DFT results

Compound; Space group; System; Method; Remark; Result
cubic MgTa3; Pm-3n; -; DFT-PBEsol; -; "ρ 13.18 g/cc; avg. NN distance r_NN 2.691 Å; lattice parameter along the a axis 5.229 Å; average distance from the Mg site to its 12 nearest neighbors 2.923 Å"
hexagonal ordered Ge0.75Si0.25; P6_3mc; -; GFN1-xTB (tight binding); -; cell volume per atom 24 Å3/atom
monoclinic ordered Ga0.5Al0.5Sb; Cm; under +6.75% shear between [100] and [010]; DFT-PBE; -; "direction-averaged hole mass m_h (harmonic mean) 0.066 m₀; energy relative to the unstrained structure 10.13 meV atom⁻¹; shear stress τ 1.597 GPa"
MgCdZn2O4; Amm2; -; GW (G0W0 from PBE); -; calculated E_g 1.7 eV
Ni2AgSn; Fm-3m; -; DFT-r2SCAN; without LO-TO splitting; highest-frequency Γ mode without LO–TO splitting 204 cm-1
cubic perovskite BaRuO3; Pm-3m; +2% uniaxial strain along [111]; DFT-HSE06; -; calculated E_g 0.0 eV
tetragonal ZrS2 (zirconium(IV) sulfide); P4_2/nmc; -; DFT-PBE; -; cell volume per atom 21 Å3/atom
H2FeO2; -; 2D sheet, in-plane strain: -1%, biaxial; DFT-HSE06; -; maximum site-projected spin moment 3.501 μ_B
orthorhombic MoWC; Pna2_1; -; PET-OMat-S (machine-learned potential); -; ΔE_f -0.1 eV per atom
monoclinic ordered Sn0.25Ge0.25Si0.5O2; C2; biaxially strained by +1.2% in the (001) plane; DFT-PBEsol; -; "direction-averaged hole mass m_h (harmonic mean) 3.402 m₀; energy relative to the unstrained structure 0.070 meV atom⁻¹; ⟨σ_∥⟩ (tension positive) 0.385 GPa"
cubic Au4Ni; Im-3m; -; AM05; -; density of states within about 0.2 eV of the Fermi energy 0.694 states/eV per atom
trigonal V5ZrCN5; P3m1; -; DFT-r2SCAN; -; "ρ 6.455 g/cc; avg. NN distance r_NN 2.067 Å; lattice parameter along the a axis 2.848 Å; c lattice constant 15.67 Å; average distance from the V site to its 6 nearest neighbors 2.072 Å"